We ran r2SCAN meta-GGA on TaNb4W4 in I4/mmm and found that its unscreened plasma energy of free electrons is 6.34 eV, its least unscreened plasma energy over polarisations is 5.75 eV, its lowest plasmon is 14.52 eV, its plasmonic quality −ε1/ε2 at 633 nm is 0.07, its sunlight absorbed by an opaque piece is 34 % and its daylight through a 10 nm film is 19 %. We ran r2SCAN meta-GGA on SrPd5 in P6/mmm and found that its unscreened plasma energy of free electrons is 4.65 eV, its least unscreened plasma energy over polarisations is 4.27 eV, its lowest plasmon is 7.56 eV, its plasmonic quality −ε1/ε2 at 633 nm is 0.50, its sunlight absorbed by an opaque piece is 35 % and its daylight through a 10 nm film is 27 %. When V4MnFe3 in P4/mmm is calculated with r2SCAN meta-GGA, the unscreened plasma energy of free electrons is 4.12 eV, the least unscreened plasma energy over polarisations is 3.10 eV, the lowest plasmon is 15.75 eV, the sunlight absorbed by an opaque piece is 43 %, the daylight through a 10 nm film is 25 % and the width of hyperbolic range is 0.00 eV. We ran r2SCAN meta-GGA on PuAl2Si2 in Imma and found that its unscreened plasma energy of free electrons is 1.71 eV, its least unscreened plasma energy over polarisations is 0.72 eV, its lowest plasmon is 16.76 eV, its plasmonic quality −ε1/ε2 at 633 nm is 0.02, its sunlight absorbed by an opaque piece is 38 % and its daylight through a 10 nm film is 14 %. When YbRh6As4 in P-6m2 is calculated with r2SCAN meta-GGA, the unscreened plasma energy of free electrons is 2.59 eV, the sunlight absorbed by an opaque piece is 47 %, the daylight through a 10 nm film is 22 % and the mean interband ε2 from 800 to 2500 nm is 29. When Y3Pd7Ge2 in I4/mmm is calculated with r2SCAN meta-GGA, the unscreened plasma energy of free electrons is 3.56 eV, the least unscreened plasma energy over polarisations is 3.06 eV, the lowest plasmon is 11.96 eV, the sunlight absorbed by an opaque piece is 46 %, the daylight through a 10 nm film is 24 % and the width of hyperbolic range is 0.00 eV. When CaNi3Si2 in C2/m is calculated with r2SCAN meta-GGA, the unscreened plasma energy of free electrons is 3.62 eV, the least unscreened plasma energy over polarisations is 2.68 eV, the lowest plasmon is 16.73 eV, the plasmonic quality −ε1/ε2 at 633 nm is 0.60, the sunlight absorbed by an opaque piece is 37 % and the daylight through a 10 nm film is 36 %. We ran r2SCAN meta-GGA on HfNi15Sn4 in P4/mmm and found that its unscreened plasma energy of free electrons is 1.95 eV, its least unscreened plasma energy over polarisations is 1.56 eV, its lowest plasmon is 16.38 eV, its plasmonic quality −ε1/ε2 at 633 nm is 0.55, its sunlight absorbed by an opaque piece is 36 % and its daylight through a 10 nm film is 26 %. We ran r2SCAN meta-GGA on LuNiOsSi2 in I-4m2 and found that its unscreened plasma energy of free electrons is 4.37 eV, its least unscreened plasma energy over polarisations is 3.90 eV, its lowest plasmon is 18.49 eV, its plasmonic quality −ε1/ε2 at 633 nm is 0.22, its sunlight absorbed by an opaque piece is 44 % and its daylight through a 10 nm film is 28 %. We ran r2SCAN meta-GGA on HfAs2 in I4/mcm and found that its unscreened plasma energy of free electrons is 2.94 eV, its least unscreened plasma energy over polarisations is 2.67 eV, its lowest plasmon is 0.65 eV, its interband onset is 0.67 eV, its width of clear window above plasmon is 0.02 eV and its sunlight absorbed by an opaque piece is 55 %. When La2RuAl3 in R-3m is calculated with r2SCAN meta-GGA, the unscreened plasma energy of free electrons is 3.64 eV, the lowest plasmon is 13.43 eV, the plasmonic quality −ε1/ε2 at 633 nm is 0.14, the sunlight absorbed by an opaque piece is 38 %, the daylight through a 10 nm film is 21 % and the width of hyperbolic range is 0.00 eV. When La2Ni4P3 in I-4m2 is calculated with r2SCAN meta-GGA, the unscreened plasma energy of free electrons is 2.44 eV, the least unscreened plasma energy over polarisations is 1.44 eV, the lowest plasmon is 15.40 eV, the sunlight absorbed by an opaque piece is 50 %, the daylight through a 10 nm film is 29 % and the width of hyperbolic range is 0.01 eV. When Pd6BiSb in P4/mmm is calculated with r2SCAN meta-GGA, the unscreened plasma energy of free electrons is 4.38 eV, the least unscreened plasma energy over polarisations is 4.09 eV, the lowest plasmon is 13.92 eV, the plasmonic quality −ε1/ε2 at 633 nm is 0.23, the sunlight absorbed by an opaque piece is 39 % and the daylight through a 10 nm film is 16 %. We ran r2SCAN meta-GGA on Mg2Au4ZnSn in R-3m and found that its unscreened plasma energy of free electrons is 6.88 eV, its least unscreened plasma energy over polarisations is 6.82 eV, its lowest plasmon is 11.76 eV, its plasmonic quality −ε1/ε2 at 633 nm is 0.98, its sunlight absorbed by an opaque piece is 21 % and its daylight through a 10 nm film is 17 %. We ran r2SCAN meta-GGA on BaRhAg2In4 in R-3m and found that its unscreened plasma energy of free electrons is 4.69 eV, its least unscreened plasma energy over polarisations is 1.58 eV, its lowest plasmon is 10.56 eV, its plasmonic quality −ε1/ε2 at 633 nm is 0.25, its sunlight absorbed by an opaque piece is 41 % and its daylight through a 10 nm film is 36 %. When FeCuAl2 in P4/mmm is calculated with r2SCAN meta-GGA, the unscreened plasma energy of free electrons is 4.98 eV, the least unscreened plasma energy over polarisations is 2.87 eV, the lowest plasmon is 18.66 eV, the plasmonic quality −ε1/ε2 at 633 nm is 0.11, the sunlight absorbed by an opaque piece is 45 % and the daylight through a 10 nm film is 32 %. We ran r2SCAN+rVV10 on AgTeSe3 in C2/m and found that its unscreened plasma energy of free electrons is 2.75 eV, its least unscreened plasma energy over polarisations is 0.54 eV, its lowest plasmon is 16.21 eV, its sunlight absorbed by an opaque piece is 62 %, its daylight through a 10 nm film is 40 % and its width of hyperbolic range is 0.89 eV. We ran r2SCAN meta-GGA on LaScCu2 in P4/mmm and found that its unscreened plasma energy of free electrons is 4.89 eV, its least unscreened plasma energy over polarisations is 4.23 eV, its lowest plasmon is 11.92 eV, its plasmonic quality −ε1/ε2 at 633 nm is 0.17, its sunlight absorbed by an opaque piece is 39 % and its daylight through a 10 nm film is 33 %. We ran r2SCAN meta-GGA on MgHf5Ir6 in Immm and found that its unscreened plasma energy of free electrons is 4.86 eV, its least unscreened plasma energy over polarisations is 2.92 eV, its lowest plasmon is 18.73 eV, its sunlight absorbed by an opaque piece is 43 %, its daylight through a 10 nm film is 26 % and its width of hyperbolic range is 0.00 eV. When Sc5TiIr6 in Immm is calculated with r2SCAN meta-GGA, the unscreened plasma energy of free electrons is 4.47 eV, the least unscreened plasma energy over polarisations is 2.74 eV, the lowest plasmon is 12.90 eV, the plasmonic quality −ε1/ε2 at 633 nm is 0.29, the sunlight absorbed by an opaque piece is 42 % and the daylight through a 10 nm film is 35 %. When Hf4Zr4In3 in Immm is calculated with r2SCAN meta-GGA, the unscreened plasma energy of free electrons is 2.85 eV, the least unscreened plasma energy over polarisations is 1.35 eV, the lowest plasmon is 15.66 eV, the plasmonic quality −ε1/ε2 at 633 nm is 0.01, the sunlight absorbed by an opaque piece is 44 % and the daylight through a 10 nm film is 24 %. When Mg2Ni3As in P63/mmc is calculated with r2SCAN meta-GGA, the unscreened plasma energy of free electrons is 2.78 eV, the least unscreened plasma energy over polarisations is 2.28 eV, the lowest plasmon is 17.02 eV, the plasmonic quality −ε1/ε2 at 633 nm is 0.03, the sunlight absorbed by an opaque piece is 43 % and the daylight through a 10 nm film is 26 %. We ran r2SCAN meta-GGA on ZrIn2 in Pnma and found that its unscreened plasma energy of free electrons is 3.99 eV, its least unscreened plasma energy over polarisations is 3.58 eV, its lowest plasmon is 13.27 eV, its sunlight absorbed by an opaque piece is 46 %, its daylight through a 10 nm film is 23 % and its width of hyperbolic range is 0.00 eV. When Sr3Rh2Sn7 in Cmmm is calculated with r2SCAN meta-GGA, the unscreened plasma energy of free electrons is 3.80 eV, the least unscreened plasma energy over polarisations is 2.26 eV, the lowest plasmon is 12.15 eV, the plasmonic quality −ε1/ε2 at 633 nm is 0.28, the sunlight absorbed by an opaque piece is 40 % and the daylight through a 10 nm film is 34 %.